{"compound": "Nb7Bi", "space_group": "Pm-3", "method": "DFT-r2SCAN", "formation energy [eV atom⁻¹]": -0.03}
{"compound": "Zn2P2Se6", "space_group": "No. 148", "method": "vdW-DF3-opt2", "formation energy [eV atom⁻¹]": -0.28}